When As incorporated on the O sublattice (As_O) in sapphire (aluminum oxide) (net spin 0 μB at charge +1 and 1 μB at charge 0) is calculated with HISS (remark: a lower electronic state was found; one vibration describes it poorly; such values missed their lab check), the Huang Rhys factor (charge +1, from the geometry of charge 0) is 48, the effective phonon energy (charge +1, along the +1/0 configuration coordinate) is 32 meV, the Huang Rhys factor (charge 0, from the geometry of charge +1) is 91, the effective phonon energy (charge 0, along the +1/0 configuration coordinate) is 27 meV, the emission width at 0 K (electron capture at charge +1) is 0.68 eV and the emission width at 0 K (hole capture at charge 0) is 0.50 eV.
We ran r²SCAN on V_OH defect (one H inside an O vacancy) in a-In-Ga-Sn-O with In:Ga:Sn = 4:1:1 (charge +1, with H bonded to In at 1.73 Å, Sn at 2.26 Å, and 2.27 Å from the nearest O) (remark: a learned potential made the glass; this method's wavenumbers just missed their lab check) and found that its highest harmonic wavenumber of H is 1800 cm-1 and its Bader charge of H is -0.39 e.
When an O atom (bonded to C; O-C 1.16 Å) of intact adsorbed dicobalt hexacarbonyl tert-butylacetylene on bare Ge(100) in the p(2×2) buckled-dimer reconstruction (coverage 0.78 per nm²) is calculated with r²SCAN ΔSCF on r²SCAN+rVV10 geometries (remark: not checked against measurements; partly dissociated, with a bond stretched by over 18%), the core-level O 1s binding-energy shift (relative to O bonded to C in gaseous CCTBA) is -2.46 eV, the initial-state part of the O 1s shift (relative to O bonded to C in gaseous CCTBA) is -0.65 eV and the final-state (screening) part of the O 1s shift (relative to O bonded to C in gaseous CCTBA) is -1.81 eV.
We ran r²SCAN on a Ga atom (bonded to 4 O; 3.60 Å from the defect) at an O vacancy (charge 0; the missing O was bonded to 3 In; nearest metals In at 1.4 Å, In at 2.1 Å, In at 2.2 Å, Ga at 3.1 Å and Zn at 3.3 Å) in amorphous phase of In-Ga-Zn-O with 2:3:1 cation stoichiometry (remark: not checked against measurements; a learned potential made the glass; with the core hole its sign may differ) and found that its initial-state Ga 1s binding-energy shift (relative to its element's mean in the defect-free film) is -0.02 eV and its initial-state Ga 1s binding-energy shift (relative to the same atom without the defect) is 0.03 eV.
We ran r²SCAN on HSE06 geometries on N on P's site next to Si on Ga's site in zinc-blende GaP in F-43m (charge 0, spin 1/2, about Cs symmetry, nucleus: Ga with 1 N at 2.12 Å and 3 P at 2.39 to 2.41 Å, 3.29 Å from the atom with the most spin) (remark: probably depends on the cell's size; rough, as it's sensitive to the k-mesh; the isotropic part lacks core polarization; in a test radical the isotropic part was over 25% off the all-electron value) and found that its isotropic ⁶⁹Ga hyperfine coupling a is 204 MHz and its axial ⁶⁹Ga hyperfine coupling b (A∥ = a + 2b) is 7.37 MHz.
When vacancy-mediated Sc diffusion in zirconium in P6_3/mmc (on Zr's site, paired with a vacancy of Zr) is calculated with r²SCAN (remark: this method missed its lab check on differences between solutes), the activation energy of diffusion with equilibrium vacancies is 3.05 eV and the activation energy of diffusion at a fixed vacancy concentration is 0.76 eV.
When an O atom (bonded to 2 Ga and 1 Zn; 2.63 Å from the defect) at an O vacancy with one H 2.1 Å away (charge -1; as H on metal; the missing O was bonded to 1 In, 1 Ga and 1 Zn; the metals nearest to the vacant site are Zn at 1.5 Å, Ga at 1.6 Å, In at 2.4 Å, Ga at 3.1 Å and Zn at 3.3 Å) in amorphous In-Ga-Zn oxide (In:Ga:Zn = 1:3:2) is calculated with r²SCAN (remark: such values missed their lab check; a learned potential made the glass; the structure isn't a minimum in HSE06; metals trap two of the electrons, and in HSE06 such forms are almost never as stable as charge +1), the quadrupole coupling C_Q of ¹⁷O is 4.15 MHz and the field-gradient asymmetry η is 0.64.
We ran DD-r²SCAN + one-dimensional multiphonon theory with HSE06 coupling on C incorporated on the Si sublattice (C_Si) in beta-silicon nitride in P6_3/m (net spin 1 μB at charge +1 and 0 μB at charge 0) (remark: one vibration describes it poorly; from an extrapolated curve; such values missed their lab check badly, and real capture can be far faster) and found that its direct multiphonon capture cross-section at 300 K (hole capture at charge 0) is 7.4e-15 cm².
When *CH3OH → *CH3O + *H on Ru(0001) predosed with oxygen to 5.9 atoms nm⁻² (1.02 nm² cell) is calculated with r²SCAN+rVV10//rev-vdW-DF2 (remark: the same calculation in rev-vdW-DF2 missed its lab check on clean surfaces' barriers), the activation barrier from the adsorbed reactant is 1.12 eV, the reverse activation barrier from the separately adsorbed products is 0.97 eV and the energy of the transition state less that on the clean surface, both relative to the gas is 0.02 eV.
We ran PBEsol on HSE06 geometries on Ir incorporated on the Al sublattice (Ir_Al) in w-aluminum nitride (charge 0, spin 1, about C3v symmetry) and found that its net spin on all the Al atoms is 0.19 electrons, its net spin on all the Ir atoms is 1.08 electrons and its net spin on all the N atoms is 0.73 electrons.
We ran r²SCAN on Cl on Se's site in zinc-blende ZnSe in F-43m (in its lowest form at each charge) (remark: not checked against measurements) and found that its relaxation volume (charge +1, Fermi level at the valence band top) is 5.3 Å³, its relaxation volume (charge +1, Fermi level at the conduction band bottom) is 15.8 Å³, its slope of the formation energy with tensile biaxial strain in the (001) plane (charge +1, Fermi level at the valence band top) is -18 meV/% and its slope of the formation energy with tensile strain under uniaxial stress along [110] (charge +1, Fermi level at the valence band top) is -9 meV/%.
When gaseous HfF2Cl2 (name: dichlorodifluorohafnium) is calculated with binary-encounter-Bethe (BEB) theory on G0W0 levels//ωB97X-D3(BJ) (remark: not checked against measurements), the peak total electron-impact ionization cross section is 12.2 Å² and the electron energy at the peak of the ionization cross section is 84 eV.
When amorphous indium tantalum oxide (In:Ta = 5:1 in atomic ratio) with interstitial hydrogen is calculated with HSE06 (remark: a learned potential made the glass; not checked against measurements; leaves out levels buried in the valence band; some of its traps are shallow in r2SCAN, and may ionise in a larger cell), the standard deviation over sites of the filled Kohn-Sham defect level (charge -1, as a hydroxyl beside two trapped electrons) is 0.24 eV.
We ran DD-r²SCAN on Cr incorporated on the Ti sublattice (Cr_Ti) in rutile titania (net spin 0 μB at charge +2 and 1 μB at charge +1) (remark: depends on the cell's size) and found that its mass-weighted displacement ΔQ between the charge states (+2/+1) is 3.37 amu^½ Å and its largest displacement of an atom between the charge states (+2/+1) is 0.19 Å.
We ran r²SCAN on a Mn interstitial defect neighboring substitutional B (Mn_i–B_Si) in diamond cubic silicon (charge 0, Cs but nearly C3v symmetry, local vibrational mode: the 3rd highest of 3) (remark: less sure, as it changed much in a smaller cell) and found that its isotope shift of the harmonic wavenumber (¹⁰B in place of ¹¹B at the defect's B) is 16.0 cm-1.
When the TS of the ligand exchange ReF6(g) + SiH2I2(g) → ReF5I(g) + SiH2FI(g) (doublet path) is calculated with ωB97X-D3(BJ), the Re-F distance (breaking bond) is 2.20 Å, the Re-F Mayer bond order (breaking bond) is 0.33, the Si-I distance (breaking bond) is 2.67 Å, the Si-I Mayer bond order (breaking bond) is 0.64, the Re-I distance (forming bond) is 2.72 Å and the Re-I Mayer bond order (forming bond) is 0.83.